Calculated properties

* CdS (space group F-43m), in tension along [100], other stresses relaxed: r2SCAN (remark: past the first instability in r2SCAN) bond distance r_Cd–S (bond with the largest elongation, ε$_{tensile}$ = 25%) 2.639 Å, bond distance r_Cd–S (bond with the largest elongation, ε$_{tensile}$ = 27.5%) 2.656 Å, bond distance r_Cd–S (bond with the largest elongation, ε$_{tensile}$ = 30%) 2.674 Å, bond distance r_Cd–S (bond with the largest elongation, ε$_{tensile}$ = 32.5%) 2.694 Å, bond distance r_Cd–S (bond with the largest elongation, ε$_{tensile}$ = 35%) 2.715 Å, bond distance r_Cd–S (bond with the largest elongation, ε$_{tensile}$ = 37.5%) 2.736 Å